DFT results

[r2SCAN] Ho5Pt4 (Pnma), (101) surface: work function = 3.37 eV
[HSE06] lead bismuth vanadium oxide PbBiVO5 (P-1): calculated band gap = 4.00 eV